compound, space group, functional, result
monoclinic ScHOSe, #11, DFT-PBEsol, static dielectric constant 17
rhombohedral Ag2SrSnCl6, #146, PBE0, lowest Γ-point phonon frequency excluding acoustic modes (imaginary reported as negative) 30.67 1/cm
orthorhombic Mo2RhCu, #47, PET-OMAD-S (machine-learned potential), formation energy per atom 0.0 eV atom⁻¹
tetragonal HgZnPb2As4, #82, DFT (r2SCAN), density 7.176 g cm⁻³; average nearest-neighbor distance ⟨dNN⟩ 2.560 Å; unit cell dimension a 6.080 Å; cell parameter along the c axis 12.27 Å; avg. NN distance at the Hg site (4 neighbors) 2.644 Å